r2SCAN gives AlB2-type B2Mn in P6/mmm a magnetic moment per atom of 0.00 μB per atom. As measured, B2Mn (P6/mmm) has a saturation moment per atom of 0.0633 μB (AlB2 type).

r2SCAN+U predicts that GeNi3O16V4 in P-1 has a density of 4.34 g/cm3 and a ΔE vs. competing phases of 66 meV atom⁻¹.

r2SCAN+U gives O4SiTi in I41/amd an E_f of -3.09 eV/atom.

r2SCAN predicts that Al7Ga9O24 in R3 has a magnetic moment per atom of 0.00 μB per atom.

r2SCAN predicts that F2ORu in P6/mmm has a largest atom-resolved magnetic moment of 0.56 μB, a spontaneous magnetization of 0.00 T and an energetic preference for ferromagnetism over the lowest-lying alternative ordering of -54 meV per magnetic atom.

r2SCANh predicts that pseudobrookite-type Ga2O5Ti has an E_f of -2.54 eV/atom.

r2SCAN predicts that ThPdSn in F-43m has an E_f of -0.95 eV/atom.

r2SCAN gives Mo2N5Ti2(001) in C2/m a work function φ of 3.88 eV.

r2SCAN predicts that the (10-13) surface of ScRe3N6 in P6322 has a surface energy per unit area of 2.06 J/m2.

RPBE gives BaN2Ti(001) in P4/nmm an adsorption energy of atomic nitrogen at the GGA-RPBE level of 0.89 eV.

r2SCAN predicts that Ir2MnTi in Fm-3m has a bulk modulus B of 234 GPa.

r2SCAN predicts that Hf5N9Sr4 in P21/m has a shear modulus μ of 118 GPa and an elastic modulus (E) of 283 GPa.

r2SCAN predicts that Hf3Re3N in Fd-3m has a density of 16.47 g/cm3, a ΔE vs. competing phases of -1 meV atom⁻¹, a cohesive energy of 7.50 eV/atom and a total DOS at the Fermi energy of 0.40 per eV per atom.

r2SCAN with independent particles and HSE06's gap, where absorption reaches 1 per μm gives AlIn3O6 in R-3 (gap: HSE06, wavelength: 589, thickness: 500) (remark: by direct transitions alone, 0.54 eV above the indirect gap) a photon energy at which the absorption coefficient reaches 1 μm⁻¹ of 3.87 eV.

PBEsol predicts that Hf7N in P63/mmc has a magnetic moment per atom of 0.00 μB per atom.

r2SCAN gives B3V(10-13) in P63/mmc a work function φ of 4.98 eV.

r2SCAN gives Sr2LaTaO6 in Pc an average volume per atom of 15.0 A^3/atom.

r2SCAN gives a neutral Sn vacancy in CaSnI4 in P2/m a total magnetic moment difference (cell with one vacancy minus perfect cell) of 0.00 μB.

PBEsol predicts that Hf2LiN3 in P-3m1 has a bulk modulus B of 147 GPa.

HSE06 gives GaHf3Ni4Sn3Ta in P-42m a calculated bandgap energy of 0.61 eV.

r2SCAN+U gives Mn7O40Si16V in P1 an E_f of -2.79 eV/atom.

r2SCAN+rVV10 predicts that Cl39HK8Sn8Sr8 in P1 has a density of 3.28 g/cm3, a ΔE vs. competing phases of 20 meV atom⁻¹ and a cohesive energy of 3.73 eV/atom.

r2SCAN+rVV10 gives Ca3Se4Sr in P-3m1 a magnetic moment per atom of 0.00 μB per atom.

r2SCAN, with faces that a learned potential relaxed and DFT didn't predicts that LaNb3O6 in P6322 has a formation energy of a 5 nm nanoparticle from MLIP-relaxed slabs (no DFT relaxation) of -2.775 eV/atom.